First-principles data

Task: estimate the PET-OMAD-S (machine-learned potential) result for Cd2SeTe (P3m1) (+3% biaxial strain in the (11-20) plane).
Answer: ΔE vs. the undeformed cell 11.29 meV per atom and avg. in-plane stress (+ = tension) 1.949 GPa

Q: What does LAK give for Zn2SeS (P-4m2, tetragonal)?
A: The volume is 22.0 Å³/atom.

Q: What does SCAN+rVV10 give for Ni2Cu3 (Immm) (+2% biaxial strain in the (100) plane, other dimensions held) (remark: doubtful)?
A: The spin polarization ratio near the Fermi energy is -58.64 %.

Q: What does DFT (PBEsol) give for FeCo (C2/m, monoclinic)?
A: The density of states within about 0.2 eV of the Fermi energy is 1.763 states/eV per atom, the Fermi-surface average of vF is 2.282 10⁵ m/s, the spin polarization ratio near the Fermi energy is 19.79 % and the largest atomic spin magnetic moment is 0.393 μ_B.
In the lab, FeCo (CuZn type, Pm-3m) shows an ordered moment of 3 μB (for Fe, ordered state).

Q: What does r2SCAN meta-GGA give for TlTe (I4/mcm)?
A: The min. optical phonon freq. at Γ (imag. as negative) is 15.28 1/cm.

Q: What does PET-OMat-S (machine-learned potential) give for ZrInN2 (P4/mmm, tetragonal)?
A: The volume is 12.9 Å³/atom.

Task: estimate the DFT (PBEsol) result for HfZrAl4O10 (Amm2, orthorhombic).
Answer: hole conductivity effective mass (directional harmonic mean) 1.084 m₀

Q: What does WC give for Al2NiPd6 (Fmmm, orthorhombic)?
A: The density of states within about 0.2 eV of the Fermi energy is 0.604 states/eV per atom.

Q: What does MS-B86bl give for Li4MnPd5 (P4/mmm) (remark: not the ground state; doubtful)?
A: The density of states within about 0.2 eV of the Fermi energy is 0.314 states/eV per atom.

Task: estimate the DFT (PBEsol) result for Ca2SnO4 (Pbam) (+3% biaxial strain in the (010) plane, other dimensions held).
Answer: computed band gap 2.48 eV
In the lab, unstrained Ca2SnO4 (Pbam) shows a band gap of 5.05 eV.

Q: What does SG4 give for CrAgLiO4 (I-4, tetragonal)?
A: The volume is 14.5 Å³/atom.

Q: What does DFT-LDA give for NpSi3 (P4/mmm, tetragonal)?
A: The volume is 15.2 Å³/atom.

Task: estimate the r2SCAN meta-GGA result for In4C2SSe (I-4, tetragonal).
Answer: Debye temperature ΘD from the average sound velocity 309.4 K

Task: estimate the HSE06 hybrid DFT result for GdPt3Ge (P4mm).
Answer: computed band gap 0.00 eV

Task: estimate the PET-MAD-S 1.6 (machine-learned potential) result for ZrCs2ClBr5 (I4mm, tetragonal) (remark: without LO-TO splitting).
Answer: highest phonon wavenumber at q = 0 (without LO–TO splitting) 298 1/cm

Task: estimate the rev-vdW-DF2 result for V2SnS5Te (P3m1, trigonal).
Answer: formation energy -0.58 eV per atom

Q: What does r2SCANh give for Ga3AlTeSe3 (P3m1) (+0.5% biaxial strain in the (0001) plane)?
A: The computed band gap is 1.40 eV.

Q: What does r2SCAN meta-GGA give for Ti4Co3IrAs4 (P-43m)?
A: The computed band gap is 1.06 eV.

Task: estimate the MACE-MPA-0 (machine-learned potential) result for Ti3N (P6_322, hexagonal).
Answer: min. optical phonon freq. at Γ (imag. as negative) 121.4 1/cm

Q: What does HSE06 hybrid DFT give for HgCd3Se4 (Pmm2, orthorhombic) (remark: doubtful: it includes the strain energy of another functional's geometry)?
A: The formation energy is -0.64 eV per atom.

Task: estimate the SevenNet-0 (machine-learned potential) result for CdRhBr6 (R-3).
Answer: second-order elastic constant C44 7.09 GPa, Poisson's ratio (Voigt–Reuss–Hill average) 0.325, longitudinal wave speed cL in a polycrystal 2.380 km/s, speed of sound (shear waves, polycrystal) 1.211 km/s and Debye temperature ΘD from the average sound velocity 130.8 K

Task: estimate the AM05 result for NiCoV2Si2 (P-4m2, tetragonal) (remark: doubtful).
Answer: magnetic moment 0.00 Bohr magnetons per atom

Task: estimate the mBEEF result for Rh6MnTa (P4/mmm, tetragonal).
Answer: computed band gap 0.00 eV

Task: estimate the SevenNet-0 (machine-learned potential) result for Ca3CoC4 (C2/m) (remark: doubtful: it relaxed to a cell whose proportions differ from the given one's by over 8%).
Answer: min. optical phonon freq. at Γ (imag. as negative) 71.94 1/cm